Simulation summary

With r2SCAN+rVV10, we obtain for a film of Nb$_2$GaC (0001) on Nb$_2$AlC (0001) a work of separation W$_{sep}$ of 6.06 J/m², a shortest nearest-neighbor distance across the interface of 3.07 Å and a contact potential difference of -0.0275 eV. Calculations on a film of InAs (100) on TiPtGe (100), coincidence cell 3 with r2SCAN+rVV10 yield a work of separation W$_{sep}$ of 2.90 J/m², a shortest nearest-neighbor distance across the interface of 2.57 Å and an interface dipole of 1.44 eV. With r2SCAN+rVV10, we obtain for Pm-3m PdCu3(100) on R-3m NaYS2(10-14) (remark: this method failed a lab check: work of separation) a work of separation W$_{sep}$ of 1.29 J/m². With r2SCAN+rVV10, we obtain for a film of TlErS$_2$ (0001) on GaAs (111)B a work of separation W$_{sep}$ of 0.331 J/m², a shortest nearest-neighbor distance across the interface of 2.49 Å and an interface dipole of -2.17 eV. With r2SCAN, we obtain for Hf3TiN4 (space group R-3m) a magnetic moment of 0.00 Bohr magnetons per atom. With r2SCAN+rVV10, we obtain for 1L-SnSe/1L-PtSeS (remark: unreliable, as it has next to no gap) a binding energy E$_b$ of 21.6 meV Å⁻², a d$_{int}$ of 3.12 Å and an interface dipole of -0.535 eV. Calculations on Ba$_2$HgIn$_3$ (space group Cm, No. 8) with the RPA on formation and cohesion (on r2SCAN's orbitals) (remark: from fcc In) yield a RPA-calculated E$_{form}$ of -0.55 eV atom⁻¹. Calculations on SrZn$_2$O$_3$ (space group Cmc2$_1$, No. 36) with r2SCAN yield an average volume per atom of 14.2 Å3/atom. Calculations on Fm-3m Cu(100) on Pm-3m CsPbBr3(100) with r2SCAN+rVV10 (remark: this method failed a lab check: work of separation) yield a work of separation W$_{sep}$ of 0.747 J/m². Calculations on an In$_x$Ga$_{1-x}$Sb (x = 0.125)/In$_x$Ga$_{1-x}$Sb (x = 0.25) heterostructure, strained to GaSb (001) with HSE06 with spin–orbit coupling yield a ΔE$_c$ (In$_{0.25}$Ga$_{0.75}$Sb relative to In$_{0.125}$Ga$_{0.875}$Sb) of -0.0192 eV, a ΔE$_v$ (In$_{0.125}$Ga$_{0.875}$Sb relative to In$_{0.25}$Ga$_{0.75}$Sb) of -0.0341 eV, a calculated bandgap of In$_{0.125}$Ga$_{0.875}$Sb of 0.453 eV and a calculated bandgap of In$_{0.25}$Ga$_{0.75}$Sb of 0.400 eV. Calculations on Pt (111)/HfO$_2$ ($\bar{1}$11) (baddeleyite type) with r2SCAN+rVV10 yield a metal–substrate distance of 1.66 Å. With r2SCAN+rVV10, we obtain for a film of Fe$_3$Si (110) on Li (110) a work of separation W$_{sep}$ of 2.06 J/m², a shortest nearest-neighbor distance across the interface of 2.47 Å and a contact potential difference of 1.52 eV.